Crystal & Symmetry & Functional & Remark & Calculated VBM–CBM gap [eV] & expt. \\
\hline
KCuO & Cmcm & an optimally tuned hybrid with spin-orbit coupling & - & 3.27 & - \\
triclinic CaGe$_2$O$_5$ & - & HSE06 hybrid DFT & - & 4.62 & - \\
AgGa$_2$AsSe$_2$ & I-4m2 & HSE06 hybrid DFT & - & 0.87 & - \\
Cu$_2$CdSiTe$_2$S$_2$ & Fmm2 & HSE06 hybrid DFT & - & 1.19 & - \\
Ga$_{18}$O$_{19}$(AsO$_4$)$_5$(NO$_3$) & P1 & r2SCANh & - & 3.81 & - \\
TmAuMo$_2$O$_8$ & Pmmn & HSE06 hybrid DFT & 4f levels left out & 3.94 & - \\
V$_{15}$Si$_8$O$_{52}$(AsO$_4$) & R3 & HSE06 hybrid DFT & - & 3.91 & - \\
CuPt-ordered Ga$_2$AsP & - & DD-RSH-CAM with spin-orbit coupling & - & 1.82 & GaP0.5As0.5 (alloy, F-43m): band gap = 2.05 eV \\